First-principles data

With PET-OMat-S (machine-learned potential), we obtain for Zr4RuAlC2 in P-6m2 a formation energy of -0.59 eV per atom.